Calculated properties

| Formula | Space group | Case | Functional | Result |
|---|---|---|---|---|
| CuAl2SbO6 | P63/mcm | - | r2SCAN+rVV10 | atomic volume 12 Å³/atom |
| Ca3HfO5 | No. 2 | - | r²SCAN | atomic volume 13 Å³/atom |
| Zn2RhIr3S8 | No. 215 | (100) face | r²SCAN | E_vac − E_VBM 4.9 eV |
| ordered K0.75Na0.25AgNO3F | No. 6 | (010) face | r²SCAN | γ_surf 0.2 J/m² |